Crystal; Space group; System; Theory; Average nearest-neighbor distance [Å]; Slab thickness between the outermost nuclei [Å]; Shortest interatomic distance [Å]
SnAg2CaS4; #121; (100)-oriented surface, film thickness 9.2 Å; DFT-HSE06; 2.432; 8.960; 2.365
Al2Co2Ti; #107; (110)-oriented surface, film thickness 11.9 Å; DFT-r2SCAN; 2.418; 10.20; 2.359
Au2RhSc; #119; (100)-oriented surface, film thickness 4.0 Å; DFT-r2SCAN; 2.666; 3.563; 2.622
AuInBi; P3m1; (11-20) surface, 9.4 Å film; DFT-PBEsol; 2.811; 7.419; 2.744
cementite-type Cr3C; -; (010)-oriented surface, film thickness 9.9 Å; DFT-r2SCAN; 1.996; 8.649; 1.935
Mo3W5; #123; (110)-oriented surface, film thickness 11.1 Å; DFT-r2SCAN; 2.676; 8.829; 2.648
layered MoLiO2; #166; (10-10)-oriented surface, film thickness 6.4 Å; DFT-r2SCAN; 1.933; 6.412; 1.736
Sc4FeRh3; I4/mmm; (100) surface, 4.5 Å film; DFT-PBEsol; 2.579; 2.452; 2.565